DFT results

(112)-oriented orthorhombic Fe₂CoAl surface (Immm, No. 71), terminated by Fe₂CoAl over Fe₂CoAl | r2SCAN | vertical relaxation of surface iron (negative towards the centre of the slab) -0.04 Å | vertical relaxation of surface cobalt (negative towards the centre of the slab) -0.08 Å | vertical relaxation of surface aluminum (negative towards the centre of the slab) 0.07 Å
(101)-oriented tetragonal Sr₅Ge₃ surface (I4/mcm, No. 140), terminated by a half-occupied layer of Sr over Sr and Ge | r2SCAN | vertical relaxation of surface strontium (negative towards the centre of the slab) 0.12 Å
(010)-oriented triclinic KNp(SO₄)₂ surface (P1̄, No. 2), terminated by O over O and K | r2SCAN | vertical relaxation of surface oxygen (negative towards the centre of the slab) -0.10 Å
(101)-oriented tetragonal Ni₄Ir₃ surface (I4/mmm, No. 139), terminated by Ni over Ir, Ni, Ir, Ni and Ir | r2SCAN | vertical relaxation of surface nickel (negative towards the centre of the slab) -0.28 Å